formula & case & theory & remark & result \\
\hline
gaseous SbMe2Ph & name: dimethyl(phenyl)antimony & G0W0@ωB97X-D3(BJ)//ωB97X-D3(BJ) & - & binding energy of occupied level 1 counted down from the HOMO, degenerate levels counted once 8.6 eV \\
gaseous Te(NHMe)2 & name: bis(methylamido)tellurium & G0W0@ωB97X-D3(BJ)//ωB97X-D3(BJ) & - & binding energy of occupied level 1 counted down from the HOMO, degenerate levels counted once 8.0 eV \\
gaseous CClI & name: chloroiodomethylene & G0W0@ωB97X-D3(BJ)//ωB97X-D3(BJ) & - & binding energy of occupied level 1 counted down from the HOMO, degenerate levels counted once 9.4 eV; binding energy of occupied level 2 counted down from the HOMO, degenerate levels counted once 10.4 eV; binding energy of occupied level 3 counted down from the HOMO, degenerate levels counted once 10.7 eV; binding energy of occupied level 4 counted down from the HOMO, degenerate levels counted once 13.8 eV; binding energy of occupied level 5 counted down from the HOMO, degenerate levels counted once 13.9 eV; binding energy of occupied level 6 counted down from the HOMO, degenerate levels counted once 14.6 eV \\
gaseous BiH2 & name: bismuth dihydride & G0W0@ωB97X-D3(BJ)//ωB97X-D3(BJ) & not checked against measurements & binding energy of occupied level 1 counted down from the HOMO, degenerate levels counted once 8.4 eV; binding energy of occupied level 2 counted down from the HOMO, degenerate levels counted once 10.3 eV; binding energy of occupied level 3 counted down from the HOMO, degenerate levels counted once 10.6 eV; binding energy of occupied level 4 counted down from the HOMO, degenerate levels counted once 11.7 eV; binding energy of occupied level 5 counted down from the HOMO, degenerate levels counted once 18.6 eV; binding energy of occupied level 6 counted down from the HOMO, degenerate levels counted once 19.4 eV \\
gaseous TiH3Cl & name: chlorotrihydridotitanium & G0W0@ωB97X-D3(BJ)//ωB97X-D3(BJ) & not checked against measurements & binding energy of occupied level 1 counted down from the HOMO, degenerate levels counted once 11.6 eV; binding energy of occupied level 2 counted down from the HOMO, degenerate levels counted once 12.2 eV; binding energy of occupied level 3 counted down from the HOMO, degenerate levels counted once 12.6 eV; binding energy of occupied level 4 counted down from the HOMO, degenerate levels counted once 13.6 eV; binding energy of occupied level 5 counted down from the HOMO, degenerate levels counted once 24.8 eV \\
gaseous HfCl3(StBu) & name: (tert-butanethiolato)trichlorohafnium & G0W0@ωB97X-D3(BJ)//ωB97X-D3(BJ) & not checked against measurements & binding energy of occupied level 1 counted down from the HOMO, degenerate levels counted once 9.6 eV; binding energy of occupied level 2 counted down from the HOMO, degenerate levels counted once 10.4 eV; binding energy of occupied level 3 counted down from the HOMO, degenerate levels counted once 11.7 eV; binding energy of occupied level 4 counted down from the HOMO, degenerate levels counted once 11.9 eV; binding energy of occupied level 5 counted down from the HOMO, degenerate levels counted once 12.1 eV; binding energy of occupied level 6 counted down from the HOMO, degenerate levels counted once 12.5 eV \\
gaseous Ru(PF3)2 & name: bis(trifluorophosphine)ruthenium & G0W0@ωB97X-D3(BJ)//ωB97X-D3(BJ) & not checked against measurements; a ground state's spin is unsure & binding energy of occupied level 1 counted down from the HOMO, degenerate levels counted once 7.7 eV; binding energy of occupied level 2 counted down from the HOMO, degenerate levels counted once 8.8 eV; binding energy of occupied level 3 counted down from the HOMO, degenerate levels counted once 9.4 eV; binding energy of occupied level 4 counted down from the HOMO, degenerate levels counted once 9.6 eV; binding energy of occupied level 5 counted down from the HOMO, degenerate levels counted once 10.1 eV; binding energy of occupied level 6 counted down from the HOMO, degenerate levels counted once 13.0 eV \\
gaseous RhMe2 & name: dimethylrhodium & G0W0@ωB97X-D3(BJ)//ωB97X-D3(BJ) & not checked against measurements & binding energy of occupied level 1 counted down from the HOMO, degenerate levels counted once 8.2 eV; binding energy of occupied level 2 counted down from the HOMO, degenerate levels counted once 8.4 eV; binding energy of occupied level 3 counted down from the HOMO, degenerate levels counted once 8.4 eV; binding energy of occupied level 4 counted down from the HOMO, degenerate levels counted once 8.7 eV; binding energy of occupied level 5 counted down from the HOMO, degenerate levels counted once 8.8 eV; binding energy of occupied level 6 counted down from the HOMO, degenerate levels counted once 10.2 eV \\
gaseous GeCl(OH)3 & name: chlorotrihydroxygermane & G0W0@ωB97X-D3(BJ)//ωB97X-D3(BJ) & - & binding energy of occupied level 1 counted down from the HOMO, degenerate levels counted once 12.2 eV; binding energy of occupied level 2 counted down from the HOMO, degenerate levels counted once 12.5 eV; binding energy of occupied level 3 counted down from the HOMO, degenerate levels counted once 12.9 eV; binding energy of occupied level 4 counted down from the HOMO, degenerate levels counted once 13.5 eV; binding energy of occupied level 5 counted down from the HOMO, degenerate levels counted once 14.1 eV; binding energy of occupied level 6 counted down from the HOMO, degenerate levels counted once 16.0 eV \\
gaseous C6H5F & name: fluorobenzene & G0W0@ωB97X-D3(BJ)//ωB97X-D3(BJ) & - & binding energy of occupied level 1 counted down from the HOMO, degenerate levels counted once 9.3 eV; binding energy of occupied level 2 counted down from the HOMO, degenerate levels counted once 9.7 eV; binding energy of occupied level 3 counted down from the HOMO, degenerate levels counted once 12.6 eV; binding energy of occupied level 4 counted down from the HOMO, degenerate levels counted once 12.8 eV; binding energy of occupied level 5 counted down from the HOMO, degenerate levels counted once 13.3 eV; binding energy of occupied level 6 counted down from the HOMO, degenerate levels counted once 14.3 eV \\
gaseous ScMe & name: methylscandium & G0W0@ωB97X-D3(BJ)//ωB97X-D3(BJ) & not checked against measurements; spin-contaminated & binding energy of occupied level 1 counted down from the HOMO, degenerate levels counted once 6.1 eV; binding energy of occupied level 2 counted down from the HOMO, degenerate levels counted once 9.3 eV; binding energy of occupied level 3 counted down from the HOMO, degenerate levels counted once 13.4 eV; binding energy of occupied level 4 counted down from the HOMO, degenerate levels counted once 21.1 eV; binding energy of occupied level 5 counted down from the HOMO, degenerate levels counted once 38.6 eV; binding energy of occupied level 6 counted down from the HOMO, degenerate levels counted once 39.2 eV \\
gaseous ScBr & name: scandium monobromide & G0W0@ωB97X-D3(BJ)//ωB97X-D3(BJ) & not checked against measurements; a ground state's spin is unsure & binding energy of occupied level 1 counted down from the HOMO, degenerate levels counted once 6.7 eV; binding energy of occupied level 2 counted down from the HOMO, degenerate levels counted once 7.0 eV; binding energy of occupied level 3 counted down from the HOMO, degenerate levels counted once 10.2 eV; binding energy of occupied level 4 counted down from the HOMO, degenerate levels counted once 11.0 eV; binding energy of occupied level 5 counted down from the HOMO, degenerate levels counted once 22.6 eV; binding energy of occupied level 6 counted down from the HOMO, degenerate levels counted once 37.6 eV \\